Simulation summary

When BaBe3O4 [P-62c] is calculated with DFT-HSE06, the computed band gap is 5.88 eV.